- AlBe<sub>2</sub>Ru<sub>2</sub> (space group I4/mmm): r²SCAN heat of formation -0.35 eV per atom
- CuHf<sub>2</sub>Si<sub>4</sub> (space group Cmcm): GGA-PBEsol heat of formation -0.61 eV per atom